We ran GGA-PBEsol on monoclinic TaSi₄CGe₄ (Cm) and found that its density is 5.232 g/cm^3, its ⟨d_NN⟩ is 2.202 Å, its cell length a is 12.68 Å, its lattice parameter b is 3.522 Å, its lattice parameter c is 9.658 Å and its interaxial angle β in the conventional cell is 118.7 degrees.
We ran GGA-PBE on a sheet of WSSe (+0.75% biaxial strain in its plane) (remark: doubtful) and found that its IP is 5.8 eV.